Simulation summary

We ran HSE06 without dispersion (on r2SCAN+rVV10's structures) on orthorhombic SnS [Pnma] (scheme: MBD-FI, parts: layers) and found that its E_exf (HSE06, no dispersion) is 10.6 meV Å⁻².